First-principles data

We ran one-shot HSE06 on r2SCAN+rVV10 orbitals and geometries on a free-standing (100) slab of tetragonal (P42/nmc) HfO2 with 8 cation layers (planes indexed using lattice constants 3.6, 3.6, 5.2 Å, after adsorption of 3 HF on each face of the 37 Å² cell) (remark: this method missed its lab check; it may have no barrier to the lower form; sensitive to the arrangement of H; only metastable; the k-mesh can miss a band edge) and found that its IP (bulk VBM, average of both sides) is 8.53 eV. When a free-standing (111) film of 5 cation layers cut from polar orthorhombic (Pca21) Hf0.5Zr0.5O2 (polar axis c, Hf and Zr in alternate planes, bare) is calculated with one-shot HSE06 on r2SCAN+rVV10 orbitals and geometries (remark: this method missed its lab check; the k-mesh can miss a band edge), the ionisation energy I from bulk Ev at the surface with positive bound charge is 7.10 eV and the ionization energy (IE) from the bulk VBM at the face with negative polarization charge is 9.01 eV. When a free-standing (111) slab of monoclinic (P21/c) ZrO2 with 4 cation layers (unpassivated) is calculated with r2SCAN+rVV10 (remark: the same calculation in HSE06 missed its lab check; the k-mesh can miss a band edge), the IP (bulk VBM, average of both sides) is 7.23 eV.